r2SCAN predicts that Ba3LaAlGeO8 [P2_1] has a magnetization M of 0.0 μ_B/atom.

r2SCAN predicts that V2Ir2Ge9 [Imm2] has a magnetization M of 0.0 μ_B/atom.

rev-vdW-DF2 gives Pb3BiAuSeS4 [Cm] a magnetization M of 0.0 μ_B/atom.

r2SCAN gives Cs8KYZr3Sb8 [C2] a magnetization M of 0.0 μ_B/atom.

HSE06 predicts that Cs3RbPb2Si2 [P1] has a magnetization M of 0.0 μ_B/atom.

r2SCAN+rVV10 predicts that DyNiAl2 [Cmcm] (remark: 4f moments left out) has a magnetization M of 0.0 μ_B/atom.

optB88-vdW predicts that SnBi3Sb6 [R3m] has a magnetization M of 0.0 μ_B/atom.

vdW-DF-cx predicts that Sb2Te5 [R-3m] has a magnetization M of 0.0 μ_B/atom.

r2SCAN+rVV10 predicts that ordered In0.75Ga0.25S [R3m] has a magnetization M of 0.0 μ_B/atom.

r2SCAN gives yttrium tritelluride [Cmcm] a magnetization M of 0.0 μ_B/atom.

HSE06 predicts that SrCdInSbO6 [R3] has a magnetization M of 0.0 μ_B/atom.

r2SCAN gives TiFeCo4Ge2 [I4_1/amd] a magnetization M of 1.0 μ_B/atom.

r2SCAN+rVV10 predicts that LiSi2As3 [Cmc2_1] has a magnetization M of 0.0 μ_B/atom.

r2SCAN gives platinum dioxide [Pnma] a magnetization M of 0.0 μ_B/atom.

r2SCAN+rVV10 gives ZnInSbTe [Cc] a magnetization M of 0.0 μ_B/atom.

r2SCAN gives ZnBe4Te5 [I-4] a magnetization M of 0.0 μ_B/atom.

r2SCAN gives ordered PdI1.5Br0.5 [P-4] a magnetization M of 0.0 μ_B/atom.

r2SCAN gives LiVF6 [R-3] a magnetization M of 0.0 μ_B/atom.

r2SCAN predicts that CaB2C16 [Cmmm] has a magnetization M of 0.0 μ_B/atom.

PBEsol predicts that CaAu2Ga8 [I4/mmm] has a magnetization M of 0.0 μ_B/atom.

r2SCAN predicts that Re4CN [P-6m2] has a magnetization M of 0.0 μ_B/atom.

r2SCAN predicts that AlIr2O6 [Pbcn] has a magnetization M of 0.1 μ_B/atom.

r2SCAN+rVV10 predicts that NaZnMoO4(OH) [Pnma] has a magnetization M of 0.0 μ_B/atom.

PBEsol gives Ni3As [I4/mmm] a magnetization M of 0.0 μ_B/atom.